DFT results

RPBE//PBE0-D3(BJ) gives the gas-phase reaction Al(CH3)BrCl → AlBr + CH3Cl (remark: the same calculation in ωB97M-V missed its lab check on main-group barriers) an activation enthalpy at 298 K (one step) of 378.4 kJ/mol. r2SCAN+rVV10 gives a single Au adatom on Au(100) (remark: this method missed its lab check on metal adatoms) an adsorption energy from the free atom (negative if bound) of -3.439 eV. LAK on r2SCAN geometries predicts that an O atom (bonded to 1 In and 2 Ga at 1.82 to 2.09 Å) in amorphous phase of InGaZnO$_{4}$ (270 K/ps quench) (non-defective cell, melt-quench realization 1) (remark: such values missed their lab check; a learned potential made the glass) has a quadrupole coupling C_Q of ¹⁷O of 4.42 MHz. r2SCAN meta-GGA predicts that an O atom (bonded to 1 Ga and 3 Zn at 1.90 to 2.27 Å) in amorphous 1:3:6 indium-gallium-zinc oxide (non-defective cell, melt-quench realization 1) (remark: such values missed their lab check; a learned potential made the glass) has a quadrupole coupling C_Q of ¹⁷O of 2.37 MHz and a field-gradient asymmetry η of 0.65. LDA on r2SCAN+rVV10 geometries gives a free-standing (001) film of 2 cation layers cut from polar orthorhombic (Pca21) ZrO2 (polar axis c, with 1 × (F⁻ added on the positive face and O replaced by F on the negative face) per 27 Å² cell, faces named by its polarization as cut) (remark: not checked against measurements; the film left that phase as it relaxed, and what it became depends on the search; rough, as the bare film leaves this phase) an energy change from the bare film (per pair of charges put on the faces, taking up HF and giving off H2O, negative if favorable) of -2.179 eV. rev-vdW-DF2 gives the band of the O-H stretch of weakly hydrogen-bonded OH bonded to Si (one mode per cell) at the reacting site before the step O-H* + GaMe3 → O-GaMe2* + CH4 on SiO$_{2}$(101) (α-cristobalite, 4.9 single silanols/nm²) (cell area 1.6 nm²) (remark: such values missed their lab check in r2SCAN+rVV10) a harmonic wavenumber of 3540 cm-1. ωB97M-V//ωB97X-D3(BJ) gives the unimolecular decomposition Ni(CO)$_{2}$(PF$_{3}$)⁻ → CO + Ni(CO)(PF$_{3}$)⁻ in vacuum (remark: not checked against measurements; the double hybrid and the other functionals disagree) a dissociation energy at 0 K of 1.95 eV. HSE06 (relaxed in HSE06) gives F on O's site in amorphous In-Zn oxide (In:Zn = 1:2) (at an O site originally bonded to Zn at 1.95 Å, Zn at 1.98 Å, In at 2.17 Å, In at 2.28 Å, Fermi level at the conduction band minimum, against ½F2 and ½O2) (remark: a learned potential made the glass; not checked against measurements; one site in one model) a formation energy (charge +1) of -1.65 eV and a formation energy (charge -1) of 0.77 eV. HSE06 on r2SCAN geometries gives an In atom (bonded to 5 O; 2.61 Å from the defect) at interstitial H (charge -1; as H on metal; nearest metals Zn at 1.6 Å, Zn at 1.8 Å, In at 2.6 Å, In at 2.8 Å and Zn at 3.2 Å) in amorphous In-Zn oxide (In:Zn = 1:1) (remark: such values missed their lab check, which had only other elements; a learned potential made the glass; usually not the lowest form at this charge; includes a lasting rearrangement of the glass) a quadrupole coupling C_Q of ¹¹⁵In of -199 MHz. ωB97M-V/C-PCM//B3LYP-D4 predicts that the aqueous cleavage of the Si-N bond of Si(OH)3-NHSiH3 (a cluster model of silicon nitride) by HF with acetic acid (3 further explicit waters, etchant at 1 mol/L, its parts already together, associative path) (remark: this method missed its lab check; ωB97M-V's Si-N barriers are far below those from measured etch rates) has a Gibbs energy barrier at 25 °C (largest rise from the reactants or any minimum reached first) of 37.7 kJ/mol and a log10 of the Eyring rate per bond in s⁻¹ (25 °C, 1 mol/L of preassociated etchant) of 6.2. RPBE//r2SCAN+rVV10 gives the reaction ZrCp(NMe2)3 → C11H22N3Zr* + H* (by C-H scission; ZrCp(NMe2)3 = (cyclopentadienyl)tris(dimethylamido)zirconium) on clean W(110) (1.13 nm² supercell) (remark: r2SCAN+rVV10 missed its lab check on barriers; crowded by its periodic images; the adsorbed molecule has a nearly broken bond) an activation barrier (from the adsorbed state) of 0.82 eV. r2SCAN+rVV10 with PBEsol's Born charges and ε∞ predicts that a superlattice built from repeated rutile TiO$_{2}$/HfO$_{2}$ (100) bilayers (1 and 1 cation planes in turn, stress-free, space group Cmm2, the ideal rutile cell's axes, single domain at 0 K and fixed strain) (remark: this method missed its lab check; the cell is polar, so this may be a frozen ferroelectric's response; undoped rutile TiO2 comes out much too soft) has a lowest principal static permittivity of 30.3, a middle principal static permittivity of 34.0 and a highest principal static permittivity of 38.4. ωB97M-V/SMD//B3LYP-D4 with no outer waters predicts that the aqueous-phase transformation of octahedral [ZnBr(H$_{2}$O)$_{5}$]⁺ (S = 0) into trigonal bipyramidal [ZnBr(H$_{2}$O)$_{4}$]⁺ (S = 0) (any H2O consumed or released counted as liquid water) (remark: not checked against measurements) has a standard Gibbs energy change at 25 °C of -1.9 kJ/mol. DFT-LDA gives polar orthorhombic (Pca21) ZrO$_{2}$ with Gd on 6.25% of the cation sites and compensating vacancies on 1.56% of the O sites (film orientation (111), biaxial strain 0%, one Zr$_{30}$Gd$_{2}$O$_{63}$ SQS, switching path: uniform, polar ↔ spacer layer swap) (remark: not checked against measurements) a switching barrier of 17.5 meV per formula unit, an energy of the reversed state relative to the start, with the dopants left in place of 8.2 meV per formula unit and a spontaneous polarization (half the charge switched along c) of 49.5 μC/cm². r2SCAN meta-GGA predicts that the Y adatom on YSi(010) (CrB prototype, Y-terminated) (unreconstructed surface, lowest-energy termination) (remark: not checked against measurements; uses lower magnetic states in which it wasn't relaxed; this ideal face wouldn't be stable in equilibrium) has a Vineyard attempt frequency (along [001]) of 4.2 THz and a magnitude of the saddle's imaginary frequency (along [001]) of 0.9 THz. r2SCAN+rVV10 predicts that PhSH adsorbed on bare Ru(0001) (adsorbed without dissociation, 0.99/nm²) (remark: at best metastable, as a reacted form is lower in r2SCAN+rVV10) has a net Bader charge on the adsorbate of -0.58 e and a work function change on adsorption of -1.33 eV. r2SCAN meta-GGA predicts that an O vacancy with added H near the interface of amorphous HfO2 on amorphous InGaZnO4 (0.0 Å into the amorphous HfO2 from interface 1) (remark: one site in one model; includes a wider rearrangement of the stack; a lower structure may be missing; the passivant doesn't stay bonded at the defect; its depth differs with its charge; not checked against measurements) has a binding energy (positive if bound) relative to a free H atom (Fermi level at the VBM of amorphous InGaZnO4) of 4.76 eV, a binding energy (positive if bound) relative to a free H atom (Fermi level at mid-gap of amorphous InGaZnO4) of 4.01 eV and a binding energy (positive if bound) relative to a free H atom (Fermi level at the CBM of amorphous InGaZnO4) of 3.25 eV. r2SCAN-D4//ωB97X-D3(BJ) predicts that the gas-phase dissociative electron attachment e⁻ + Ga(NMe2) → Ga⁻ + NMe2 (remark: not checked against measurements; an atom's spin-orbit lowering may be too small) has a thermochemical threshold energy at 0 K of 2.56 eV. HSE06 on r2SCAN+rVV10 geometries predicts that cubic rocksalt (B1) AlN with 50% scandium substitution on the cation sublattice (zero pressure, one Al$_{24}$Sc$_{24}$N$_{48}$ SQS) (remark: not checked against measurements) has a highest filled level relative to the wurtzite phase's (aligned at the anions) of 0.95 eV and a lowest empty level relative to the wurtzite phase's (aligned at the anions) of -0.85 eV. DD-r2SCAN gives the Mn$_\text{Ga}$ defect in β-gallium sesquioxide (6-fold O-coordinated Ga site, mean distance 2.00 Å, total magnetic moment 3 μB for q = +1 and 4 μB for q = 0) (remark: the host also self-traps holes; such values missed their lab check) an emission width at 0 K (hole capture at charge 0) of 0.57 eV. PBEsol on r2SCAN+rVV10 geometries predicts that a metal-ferroelectric-metal stack of (111)-oriented Pca2_1 Hf$_{0.5}$Zr$_{0.5}$O$_{2}$ and Rh(111) electrodes at zero bias (film thickness 6 cation planes, chemically ordered alloy, face-centered cubic rhodium strained in-plane to match the film, atomically sharp interfaces, single-domain state, P measured from cubic fluorite) (remark: the same calculation in r2SCAN+rVV10 missed its lab check; includes any change in the interface's bonding) has a change in the electron barrier on polarization switching (pointing away from the electrode minus toward it) of -0.09 eV. RPBE ΔSCF on r2SCAN+rVV10 geometries gives a C atom (in C8H10O2Ru; bonded to O and Ru; C-O 1.19 Å, C-Ru 1.80 Å) of the adsorbed product of the step Ru(dmbd)(CO)3 → Ru(dmbd)(CO)2* + CO* (dmbd = 2,3-dimethylbutadiene) on clean (100)-oriented TiN surface (coverage 0.86 × 10¹⁴ cm⁻²) (remark: not checked against measurements; the product may have lower forms) a core-level C 1s binding-energy shift (relative to C bonded to O and Ru in gaseous Ru(dmbd)(CO)3, after adding the adsorbate-free surface's work function) of -3.91 eV. RPBE//rev-vdW-DF2 predicts that the bond scission of adsorbed CH$_{3}$CCH that gives CH$_{3}$CC* and H* on rhodium (111) has an activation barrier from the adsorbed reactant of 1.06 eV and an energy of the transition state relative to the gas-phase reactant of -0.80 eV. PBEsol + Landauer transport predicts that the Ni-rich antiphase boundary on (1 1 1) with displacement vector 1/2[1 -1 1] in CsCl-type NiAl (remark: the same calculation in r2SCAN missed its lab check on pure metals' clean boundaries) has a specific resistance of 0.283 fΩ m², a mean electron reflection probability of 23.4 % and a Landauer conductance per area of 0.8288 ×10¹⁵ S/m². HSE06 on r2SCAN+rVV10 geometries gives polar orthorhombic (Pca21) Hf0.5Zr0.5O2 with B on 6.25% of the cation sites and compensating vacancies on 1.56% of the O sites (stress-free, one quasi-random Hf15Zr15B2O63 cell, lowest unconstrained path found for polarization reversal in 32 formula units) (remark: not checked against measurements) a switching barrier of 65.9 meV per formula unit. r2SCAN+rVV10 predicts that cubic rocksalt (B1) Ga$_{0.75}$Sc$_{0.25}$N with 4.17% lutetium substitution on the cation sublattice (zero pressure, one Ga$_{34}$Sc$_{12}$Lu$_{2}$N$_{48}$ SQS) (remark: the same calculation in HSE06 missed its lab check) has a theoretical band gap (counting any defect levels) of 1.81 eV. binary-encounter-Bethe (BEB) theory on Hartree-Fock orbitals with an ωB97M-V threshold predicts that gaseous AlH(OH) (name: hydrido(hydroxo)aluminium) (remark: not checked against measurements) has a peak total electron-impact ionization cross section of 5.43 Å² and an electron energy at the peak of the ionization cross section of 64 eV. LAK on r2SCAN geometries gives an In atom (neighbours O at 2.07, 2.08, 2.12, 2.20 and 2.31 Å; nearest metal Zn at 2.89 Å; 4.87 Å from the defect) at an O vacancy (charge +1; the missing O was bonded to 1 In and 2 Ga; nearest metals Ga at 1.7 Å, In at 2.2 Å, Ga at 2.7 Å, In at 3.4 Å and Ga at 3.4 Å) in amorphous 1:4:1 indium-gallium-zinc oxide (remark: not checked against measurements; a learned potential made the glass; the isotropic part lacks core polarization; this form is never the stable one in HSE06) an isotropic ¹¹⁵In hyperfine coupling of 71.2 MHz, a principal ¹¹⁵In hyperfine value (smallest in size) of 70.4 MHz, a principal ¹¹⁵In hyperfine value (middle in size) of 70.6 MHz and a principal ¹¹⁵In hyperfine value (largest in size) of 72.6 MHz. RPBE on r2SCAN geometries gives Nb substituting for Al at the unstable stacking fault for 1/6[11-2] slip on (111) in Al (aluminium) (Fm-3m, no. 225) (remark: not checked against measurements; the reference site may not be converged) a segregation energy (on the site nearest the fault plane, negative if bound) of 0.042 eV. ωB97X-D3(BJ) predicts that gaseous SiFCl3⁺ (doublet, cation of: trichlorofluorosilane) has a Hirshfeld charge on the Si atom of 0.54 e, a Hirshfeld charge on the F atom of -0.12 e, a least positive Hirshfeld charge on one Cl atom of 0.09 e, a most positive Hirshfeld charge on one Cl atom of 0.24 e, a Hirshfeld spin population on the Si atom of 0.01 and a Hirshfeld spin population on the F atom of 0.00. HISS gives normal O site near the interface of an amorphous Al$_{2}$O$_{3}$ film on amorphous InGa$_{3}$Zn$_{2}$O$_{8}$ (0.3 Å into the amorphous InGa3Zn2O8 from interface 1, total charge +1, reaction: O-H → H on another O, sought towards the channel's middle) (remark: one path at one site in one model; not checked against measurements) a forward barrier of 0.36 eV, a reverse barrier of 0.78 eV and a reaction energy (final less initial state) of -0.41 eV. r2SCAN meta-GGA gives the P21/c monoclinic phase of ZrO$_{2}$ with Gd dopants on 3.12% of cation sites and Nb co-dopants on 3.12% (zero pressure, one Zr$_{30}$GdNbO$_{64}$ SQS) (remark: not checked against measurements) a mean optical permittivity of 4.89.